With PBEsol+U, we obtain for Rb3MnO4 [I-42m] (at 2 GPa) a net magnetic moment of 0.25 μB/atom.